formula, space group, functional, formation energy [eV per atom]
ZrRu2O5, "P2_1/c, #14", r²SCAN, -1.96
BaB5O4, "Pmn2_1, #31", r²SCAN, -2.04
SrTaCu2As3, Pnma, r²SCAN, -0.60
Ga3Bi5, Pmn21, r2SCAN+rVV10, 0.03
Mo5Si2, P-1, r²SCAN, -0.29
ZnMn3Te4, "I-42m, #121", r2SCAN+rVV10, -0.53
Ir2SiO7, "C2/c, #15", r2SCAN+rVV10, -1.40
Mg3CrN4, Pmn21, r²SCAN, -0.88
lithium chromite, "C2/c, #15", r2SCAN+U, -2.36
LiMo2O4, "Imma, #74", r2SCAN+U, -2.02
Cr6B, "Cmcm, #63", r²SCAN, -0.09
CrIrSi2, "Pna2_1, #33", r²SCAN, -0.48